First-principles data

| Formula | Case | Theory | Remark | Result |
|---|---|---|---|---|
| adsorbate-free Mo (110) facet | W atom (in F5W; bonded to 5 F, and to 2 Mo of the surface) of the adsorbed product of the step WF6 → WF5* + F*, adsorption density 0.89 nm⁻² | RPBE ΔSCF on r²SCAN+rVV10 geometries | not checked against measurements; the product may have lower forms; less sure for a transition metal in a compound | core-level W 4f7/2 binding-energy shift (relative to W bonded to 6 F in gaseous WF6, after adding the adsorbate-free surface's work function) -7.93 eV |
| SiI3OC(CH3)(CHC(CH3)(O)) adsorbed at the Si-terminated (111) face of NiSi2 | - | detailed balance with unit sticking on r²SCAN+rVV10//rev-vdW-DF2 | the same calculation in rev-vdW-DF2 missed its lab check on binding energies; a lower, chelated state may have been missed | log10 of the desorption rate constant in s⁻¹ (200 °C) -2.6; log10 of the desorption rate constant in s⁻¹ (300 °C) 1.3; log10 of the desorption rate constant in s⁻¹ (400 °C) 4.0 |
| otherwise H-terminated Ge(001)-(2×1) | reaction PH2C(CH3)3(g) → PHC(CH3)3* + H* (dissociative adsorption) at the two atoms of one dimer (bare Ge and bare Ge), lateral cell area of 2.56 nm² | r²SCAN+rVV10 | - | length of the new P-Ge bond in the product 2.32 Å; length of the new H-Ge bond in the product 1.54 Å |
| gas-phase reaction InCl2(SH) → InCl2 + SH | - | a collision-limit estimate on ωB97M(2)//PBE0-D3(BJ) | not checked against measurements | log10 of an upper bound on the high-pressure rate constant in s⁻¹ (200 °C) -15.1; log10 of an upper bound on the high-pressure rate constant in s⁻¹ (300 °C) -9.4; log10 of an upper bound on the high-pressure rate constant in s⁻¹ (400 °C) -5.4 |
| CH3N(C)CH2CNCH2 adsorbed on the Ni (111) facet | - | optB88-vdW//rev-vdW-DF2 | the same calculation in rev-vdW-DF2 missed its lab check | formation energy (against CH4(g), NH3(g) and H2(g)) 5.95 eV |
| Σ29 (520)[001] symmetric tilt grain boundary in bcc W | - | r²SCAN | - | shortest W-W distance 2.51 Å |
| TiH(NH2)Cl(ads) on TiN(100) with N/Ti termination | - | r²SCAN+rVV10//rev-vdW-DF2 | the same calculation in rev-vdW-DF2 missed its lab check | formation energy (against Ti(s), HCl(g), NH3(g) and H2(g)) -3.90 eV |
| the gas-phase dissociation GaH2I⁺ → GaH2 + I⁺ | - | ωB97M-V//ωB97X-D3(BJ) | not checked against measurements | dissociation energy at 0 K 4.31 eV |
| an isolated pair of neutral Li and Cs atoms | lowest electronic state found, relative to the separate atoms | scalar-relativistic PBE0 | not checked against measurements | interaction energy (0.8 Å apart) 100.4 eV; interaction energy (0.9 Å apart) 68.69 eV; interaction energy (1 Å apart) 48.66 eV; interaction energy (1.1 Å apart) 35.07 eV; interaction energy (1.2 Å apart) 25.43 eV; interaction energy (1.3 Å apart) 18.45 eV |
| a C dangling bond (backed by three Si) near the interface of Al2O3 on 4H-SiC(0001) | 0.9 Å into the 4H-SiC from interface 2, the C face, (000-1), of 4H-SiC against Al2O3, total charge +1, reaction: among the atoms of C-H + H in a bond of the channel, a step that breaks C-Si, C-H and Al-H and forms C-H and C-Al | r²SCAN + transition-state theory with a kT/h prefactor | one path at one site in one model; a more direct path may be much lower; the products have a lower arrangement; the same calculation in HSE06 missed its lab check | log10 of the zero-point-corrected reverse rate per second (at 125 °C) 7.9; log10 of the zero-point-corrected reverse rate per second (at 400 °C) 10.2 |
| gas-phase ligand exchange Ru(Me-amd)2(CO)2 + SiH2Cl2 → Ru(Me-amd)Cl(CO)2 + SiH2ClN(C(CH3)(NCH3))(CH3) | Me-amd: N,N'-dimethylacetamidinate | r²SCAN-D4//ωB97X-D3(BJ) (ωB97X-V for some structures) | not checked against measurements | reaction enthalpy at 298 K 41.3 kJ/mol |
| gas-phase negative ion formation via e⁻ + RuClBr → RuBr⁻ + Cl | - | CCSD(T)//ωB97X-D3(BJ) | not checked against measurements | thermochemical threshold energy at 0 K 2.38 eV |
| GaN | substitutional Ag on the Ga site (Ag_Ga), N↑ − N↓ equivalent to 2 μB at q = 0 and 1 μB at q = -1 | HSE06 | - | transition level above valence band (0/-1) 1.23 eV; transition level below conduction band (0/-1) 1.98 eV |
| the gas-phase ion-pair formation e⁻ + SiHClBrI → SiHClBr⁺ + I⁻ + e⁻ | - | PBE0-D3(BJ)//ωB97X-D3(BJ) | not checked against measurements | thermochemical threshold energy at 0 K 7.90 eV |
| a-InGaO (In:Ga = 3:1) | O atom (bonded to 3 In at 2.02 to 2.18 Å), no defects, quench #1 | HSE06 on r²SCAN geometries | such values missed their lab check; a learned potential made the glass | quadrupole coupling C_Q of ¹⁷O 4.89 MHz |
| amorphous In-Zn oxide (In:Zn = 2:1) | O atom (bonded to 3 In and 1 Zn; 3.28 Å from the defect) at an O vacancy (charge 0; the missing O was bonded to 3 In and 1 Zn; nearest metals In at 1.7 Å, Zn at 1.8 Å, In at 2.2 Å, In at 3.0 Å and In at 3.3 Å) | r²SCAN | not checked against measurements; a learned potential made the glass; it may ionize in a larger cell; with the core hole its sign may differ | initial-state O 1s binding-energy shift (relative to its element's mean in the defect-free film) -0.13 eV; initial-state O 1s binding-energy shift (relative to the same atom without the defect) -0.04 eV |